Calculated properties

Q: What does PET-MAD-S 1.6 (machine-learned potential) give for the (100) face of MgCs₂Cl₄ in I4/mmm (thickness t = 10.1 Å)?
A: The surface energy is 0.23 J/m2.

Task: estimate the rev-vdW-DF2 result for the (010) face of Sc₆AsS₅ in C2/m (thickness t = 16.5 Å).
Answer: density of states within about 0.2 eV of the Fermi level 0.491 states/eV per atom

Task: estimate the vdW-DF3-opt1 result for Sc₂S₃ in Fddd (remark: doubtful: it includes the strain energy of another functional's geometry).
Answer: formation energy -2.13 eV/atom
Experiment gives Sc2S3 (Fddd) a formation enthalpy of -1171.5 kJ/mol (298 K).

Q: What does PBEsol give for the (010) face of AlCuPt₄Co₂ in Cm (thickness t = 4.1 Å)?
A: The density of states within about 0.2 eV of the Fermi level is 1.337 states/eV per atom, the spin polarisation near the Fermi level is -58.70 % and the largest spin moment on one atom is 1.993 μB.